Simulation summary

Within SCAN, SrPtAs (I41md) is found to have an enthalpy of formation of -1.23 eV per atom.